First-principles data

Q: What does PET-OMat-S (machine-learned potential) give for the (001) surface plane of MgZrSb in I4/mmm (22.1-Å-thick slab)?
A: The surface energy is 0.48 J/m².

Task: estimate the r²SCAN+rVV10 result for the (112̄0) surface plane of ScMoO₂ in R3̄m (7.6-Å-thick slab).
Answer: surface energy 0.76 J/m²

Q: What does PBEsol give for the (110) surface plane of CoPt₄Zn in P4/mmm (3.9-Å-thick slab)?
A: The surface energy is 2.25 J/m².

Q: What does PBEsol give for the (110) surface plane of Ir₄Rh in I4/m (12.8-Å-thick slab)?
A: The surface energy is 3.58 J/m².

Task: estimate the MS-B86bl result for the (001) surface plane of SrGeSe₃ in C2/m (18.8-Å-thick slab) (remark: doubtful: it includes the strain energy of another functional's geometry).
Answer: surface energy 0.07 J/m²

Task: estimate the r²SCAN+SOC result for the (001) surface of BiGaO3 in Pcca (19.8 Å film) (remark: doubtful: it includes the strain energy of another functional's geometry).
Answer: surface energy 1.43 J/m²

Q: What does HSE06 give for the (112̄0) surface plane of LuAgSn in P6₃mc (9.2-Å-thick slab) (remark: doubtful: it includes the strain energy of another functional's geometry)?
A: The surface energy is 1.16 J/m².

Q: What does SG4 give for the (100) surface plane of ScNiC₂ in P4/nmm (6.7-Å-thick slab) (remark: doubtful: it includes the strain energy of another functional's geometry)?
A: The surface energy is 2.29 J/m².

Task: estimate the HISS result for the (010) surface plane of BaAu₂SnS₄ in I222 (11.5-Å-thick slab) (remark: doubtful: it includes the strain energy of another functional's geometry).
Answer: surface energy 0.10 J/m²

Q: What does PET-MAD-S 1.6 (machine-learned potential) give for the (110) surface plane of NaAlF₄ in Cmcm (3.5-Å-thick slab)?
A: The surface energy is 0.59 J/m².

Task: estimate the r²SCAN result for the (110) surface plane of SrLa₄Se₅ in I4/mmm (6.0-Å-thick slab).
Answer: surface energy 0.51 J/m²

Task: estimate the r²SCAN result for the (10-10) surface of Ru5Ir in P-62m (12.1 Å film).
Answer: surface energy 3.69 J/m²